| Crystal | Space group | System | Theory | Remark | Result |
|---|---|---|---|---|---|
| TaCo2Cu | #225 | - | DFT (r2SCAN) | - | mean atomic volume 12 A^3/atom |
| LuPb | #141 | - | hybrid DFT (HSE06) | - | calculated electronic band gap 0.0 eV |
| In3PtAu2 | #123 | on the lattice of Mg3PtAu2 | OFR2 | - | density of electronic states g(E) within roughly 0.2 eV on either side of the Fermi level 0.263 states/eV per atom |
| Au2NiSn | #123 | - | DFT (PBEsol) | - | K_0 149 GPa |
| Hf2Ta2SSe7 | P3m1 | - | OFR2 | - | calculated electronic band gap 0.0 eV |
| Sc2BiS | #166 | - | DFT (r2SCAN) | - | lattice parameter a 3.902 Å; unit cell dimension c 19.96 Å; crystallographic density D_x 6.262 g cm⁻³; average distance from each atom to its closest neighbor 2.731 Å |
| ordered Al0.5Ga0.5Se | #8 | on the lattice of AlGaTe2 | rVV10 | doubtful: the gap is so narrow that the bands may be crossed or inverted | calculated electronic band gap 0.0 eV |
| Sn2WMoS8 | P3m1 | -1.5% uniaxial strain along [1-100], other dimensions held | HSE06+D3(BJ) | doubtful: the step to a band edge, which was taken from another method's bands, may not hold here | calculated electronic band gap 0.3 eV |
| YSc2GaC | #123 | - | hybrid DFT (HSE06) | - | density of electronic states g(E) within roughly 0.2 eV on either side of the Fermi level 0.092 states/eV per atom; G_Hill 86.67 GPa; polycrystalline Young's modulus (Hill) 201.6 GPa; c11 226.2 GPa; c12 48.74 GPa; c13 29.16 GPa |
| MoSeTe | Cm | -1.5% biaxial strain in the (100) plane, other dimensions held | HSE06@PBE | - | calculated lowest direct bandgap 1.260 eV |
| C2ClNO | P-1 | at 1 GPa | rev-vdW-DF2 | doubtful | hole effective mass (harmonic mean over directions) 3.835 mₑ |
| Ba3ZnSe4 | #167 | +1.6% uniaxial strain along [0001], other dimensions held | evGW@r2SCAN | - | calculated electronic band gap 3.2 eV |
| Ti3Pd2NiGa2Al | #38 | - | SevenNet-0 (machine-learned potential) | doubtful: it relaxed to a cell whose proportions differ from the given one's by over 8%; without LO-TO splitting | top zone-centre optical mode 289 cm^-1 |
| AgInSn | #12 | +1% uniaxial strain along [001] | DFT (r2SCAN) | - | mean atomic volume 25 A^3/atom |
| Ge4SSeTe2 | I-42m | - | DFT (PBEsol) | - | density of electronic states g(E) within roughly 0.2 eV on either side of the Fermi level 0.412 states/eV per atom |
| Ti3Ru2Cu | #164 | - | LAK | doubtful: it includes the strain energy of another functional's geometry | heat of formation -0.6 eV/atom |
| Pb3CdSnTe5 | R3m | - | DFT (r2SCAN) | - | heat of formation -0.4 eV/atom |
| ZrSnSSe3 | Cm | +0.8% biaxial strain in the (100) plane | r2SCAN+D3(BJ)-ATM | - | density of electronic states g(E) within roughly 0.2 eV on either side of the Fermi level 0.145 states/eV per atom; strain-induced change in total energy 1.128 meV per atom; mean in-plane stress (negative in compression) 0.891 GPa |
| C4H6Cl10Ge4 | #2 | - | rVV10 | - | m_e* 1.56 mₑ |
| Ga5N3As2 | #160 | on the lattice of Ga5N3P2 | DFT (r2SCAN) | - | average distance from each atom to its closest neighbor 2.042 Å; As-site bond length averaged over the 4 nearest neighbours 2.297 Å |
| Lu2C2N4O | #15 | -1% biaxial strain in the (001) plane | HSE12 | - | calculated electronic band gap 5.3 eV |
| SrSnO3 | #127 | on the lattice of CaSnO3 | hybrid DFT (HSE06) | - | onset energy of strong light absorption (abs. coeff. 10/μm) 5.410 eV; reflectivity R(λ = 589 nm) 9.606 %; refractive index at 589 nm 1.898; extinction coefficient k at 589 nm 0.000; refractive index at 193 nm 2.154; extinction coefficient k at 193 nm 0.237 |
| AuGaSTe | P3m1 | - | PET-OMAD-S (machine-learned potential) | doubtful: it includes the strain energy of another functional's geometry | heat of formation -0.1 eV/atom |
| WMo4Ge3 | #140 | - | BEEF-vdW | - | density of electronic states g(E) within roughly 0.4 eV on either side of the Fermi level 0.707 states/eV per atom |